First-principles data

tetragonal Ba₂TiO₄ (barium orthotitanate) (space group I4/mmm), holes by HSE06 + SOC -> Seebeck coefficient (1e+18 cm⁻³ doping, 600 K) 746 μV/K, Seebeck coefficient (1e+19 cm⁻³ doping, 600 K) 548 μV/K, Seebeck coefficient (1e+20 cm⁻³ doping, 600 K) 351 μV/K, Seebeck coefficient (1e+21 cm⁻³ doping, 600 K) 167 μV/K
rhombohedral ScI₃ (scandium iodide) (space group R-3) by r2SCAN+rVV10 -> scandium phonon band centre 191 cm⁻¹, iodine phonon band centre 81 cm⁻¹
orthorhombic Hg1 P2 (space group Pna2₁) by r²SCAN (remark: signs depend on the cell's orientation) -> e15 0.03 C/m2, e24 0.05 C/m2, e31 -0.27 C/m2, e32 -0.25 C/m2, e33 -0.07 C/m2
triclinic KH₂PO₄ (KDP) (space group P-1), n-type carriers by r2SCAN + SOC -> Seebeck coefficient (1e+18 cm⁻³ doping, 300 K) -410 μV/K, Seebeck coefficient (1e+19 cm⁻³ doping, 300 K) -218 μV/K, Seebeck coefficient (1e+20 cm⁻³ doping, 300 K) -71 μV/K
HoAsO4 (space group I41/amd), electrons by r2SCAN + SOC -> Seebeck coefficient (1e+18 cm⁻³ doping, 900 K) -538 μV/K, Seebeck coefficient (1e+19 cm⁻³ doping, 900 K) -341 μV/K, Seebeck coefficient (1e+20 cm⁻³ doping, 900 K) -160 μV/K
YAM (YAM), absolute temperature 300 K by r²SCAN -> lattice thermal conductivity along the a axis 2.3 W/mK, κ_lat (b axis) 2.5 W/mK, c-axis lattice thermal conductivity 1.8 W/mK
triclinic In2 Mg1 O6 V1 (space group P1), absolute temperature 300 K by r2SCAN+U -> wavenumber below which modes carry 50% of the heat in a polycrystal with 100 nm grains 80 cm⁻¹, wavenumber below which modes carry 90% of the heat in a polycrystal with 100 nm grains 163 cm⁻¹
orthorhombic Bi3 O7 Sc1 (space group C222₁) by HSE06 + SOC -> intrinsic Seebeck coefficient along the c axis at 300 K 152 μV/K, intrinsic Seebeck coefficient along the c axis at 600 K 148 μV/K, intrinsic Seebeck coefficient along the c axis at 900 K 146 μV/K
K(H3PO4)(H2PO4) (space group P21/c) by r²SCAN -> rms vibrational amplitude of K in the a direction at 298 K 0.183 Å, rms vibrational amplitude of K in the b direction at 298 K 0.170 Å, square root of the c-axis mean-square displacement (MSD) of K at 298 K 0.174 Å, rms vibrational amplitude of H in the a direction at 298 K 0.197 Å, rms vibrational amplitude of H in the b direction at 298 K 0.202 Å, square root of the c-axis mean-square displacement (MSD) of H at 298 K 0.193 Å
h-tungsten(VI) oxide (space group P6₃/mcm), n-type carriers by r2SCAN + SOC -> highest power factor normalised by the relaxation time at 300 K 10 ×10¹⁰ W/(m K² s), highest power factor normalised by the relaxation time at 600 K 27 ×10¹⁰ W/(m K² s), highest power factor normalised by the relaxation time at 900 K 44 ×10¹⁰ W/(m K² s)
double perovskite NaLa₂TaO₆, absolute temperature 300 K by r²SCAN -> 100 × F_cubic/F_harmonic at classical thermal displacements 16, percentage contribution of four-phonon processes to the scattering of heat-carrying phonons 11, coherence contribution to lattice thermal conductivity in percent 19
Zr(AsO4)F (space group C2/m), holes by r2SCAN + SOC (remark: The holes are so heavy that they may hop rather than move in bands, which the calculation assumes) -> Seebeck coefficient (1e+18 cm⁻³ doping, 300 K) 793 μV/K, Seebeck coefficient (1e+19 cm⁻³ doping, 300 K) 595 μV/K, Seebeck coefficient (1e+20 cm⁻³ doping, 300 K) 396 μV/K, Seebeck coefficient (1e+21 cm⁻³ doping, 300 K) 196 μV/K
rhombohedral In2 Ni1 O6 Sn1 (space group R3), absolute temperature 600 K by r2SCAN+U -> frequency at 50% cumulative lattice thermal conductivity 61 cm⁻¹, frequency at 90% cumulative lattice thermal conductivity 172 cm⁻¹
monoclinic Ge2 Hf1 O7 Sr1 (space group C2) by r²SCAN -> frequency of the most intense Raman mode 878 cm⁻¹, area percentage of the strongest Raman peak 15, Raman efficiency (strongest line) 46 ×10⁻⁹ per cm per sr, Raman efficiency summed over all modes 300 ×10⁻⁹ per cm per sr, Tr(ε∞)/3 3.37
lukechangite Na₃Ce₂(CO₃)₄F by r2SCAN+U (remark: has imaginary modes) -> frequency of the most unstable phonon mode -100 cm⁻¹, maximum phonon wavenumber 1564 cm⁻¹, highest LO phonon frequency at Γ 1564 cm⁻¹
tetragonal Ga1 O6 Sb1 Sr2 (space group I4/m), n-type carriers by HSE06 + SOC -> Seebeck coefficient (1e+18 cm⁻³ doping, 300 K) -334 μV/K, Seebeck coefficient (1e+19 cm⁻³ doping, 300 K) -152 μV/K, Seebeck coefficient (1e+20 cm⁻³ doping, 300 K) -41 μV/K